DFT results

Formula  Space group  System  Theory  Remark  Result  experiment
tetragonal B2AsP  P-4m2, #115  (1+1) SL  r²SCAN  -  hole effective mass (harmonic mean over directions) 0.243 m₀; median energy of optical excitations 6.183 eV  -
Ta2VFe  P4/mmm  -  GGA-PBEsol  -  unit-cell edge length a 3.064 angstrom; length of lattice vector c 6.173 angstrom; crystallographic density Dx 13.43 g/cm³; ⟨dNN⟩ 2.650 angstrom; mean bond length at the Fe site for 8-fold coordination 2.641 angstrom  -
matlockite-type BaFI  P4/nmm  -  GGA-PBEsol  -  conduction-band effective mass 0.46 m₀  -
CaTlSCl  -  sheet, two layers, parallel, Tl over S  HSE  -  calculated smallest direct gap 1.812 eV  -
monoclinic Rb2Al2BiAsH2  Pm, #6  (1+1) SL  HSE  -  V/N 26 Å³ per atom  -
tetragonal ordered Ta0.25Nb0.75Co  I4mm, #107  -  SevenNet-l3i5 (machine-learned potential)  doubtful: it relaxed to a cell whose proportions differ from the given one's by over 8%  elastic stiffness coefficient c44 33.15 GPa; Γ-point frequency of the computational cell's topmost phonon branch 241.7 1/cm; isotropic Poisson ratio (VRH) 0.413; polycrystalline P-wave velocity 5.700 km/s; polycrystalline transverse sound velocity 2.199 km/s; Debye temperature from elastic constants 307.2 K  -
cubic LaAlO3  Pm-3m  -  HSE  -  unit-cell edge length a 3.776 angstrom; crystallographic density Dx 6.594 g/cm³; ⟨dNN⟩ 2.045 angstrom; mean bond length at the La site for 12-fold coordination 2.670 angstrom  a = 3.792 Å (cubic, cubic cell); LaAlO3 (pseudocubic perovskite, R-3c): density = 6.51 g/cm³ (single crystal, 298 K)
hexagonal Ti2ON  P-62m, #189  (2+2) SL  vdW-DF3-opt2  -  V/N 10 Å³ per atom  -
tetragonal ordered Cd0.5Hg0.5Te  P4/nmm, #129  (2+2) SL  r²SCAN  -  calculated band gap 0.0 eV  -
monoclinic CdTeSe2  C2/m, #12  -  SevenNet-0 (machine-learned potential)  -  E_f -0.2 eV per atom  -
CdHgSn2Se2  Pccm  1 + 1 superlattice  r²SCAN-L  doubtful: it includes the strain energy of another functional's geometry  E_f -0.2 eV per atom  -
PdCu3  I4/mmm  -  r²SCAN  -  DOS near EF (about ±0.4 eV) 0.310 states/eV per atom  -
monoclinic Re2AlGaSi2  P21/m, #11  (2+2) SL  r²SCAN-L  doubtful  hole effective mass (harmonic mean over directions) 0.255 m₀  -
monoclinic Ca2Pd2Al2SiGe  Pm, #6  (2+2) SL  r²SCAN  -  DOS near EF (about ±0.4 eV) 0.417 states/eV per atom  -
In8BiSb  P-3m1  1 + 1 superlattice  HSE  -  calculated band gap 0.0 eV  -
tetragonal AgScS2  I-42d, #122  -  HLE17  -  conduction-band effective mass 1.60 m₀  -